low-density amorphous InGaZnO$_{4}$ (5.24 g/cm³), Ga atom (bonded to 5 O; 3.79 Å from the defect) at an O vacancy (charge +2; the missing O was bonded to 2 In and 2 Zn; nearest metals In at 2.0 Å, Zn at 2.2 Å, Zn at 2.3 Å, Ga at 3.4 Å and Ga at 3.8 Å) by r²SCAN (remark: such values missed their lab check; a learned potential made the glass; includes a lasting rearrangement of the glass) => quadrupole interaction constant C_Q of the ⁷¹Ga nucleus -15.2 MHz, quadrupole asymmetry parameter η 0.50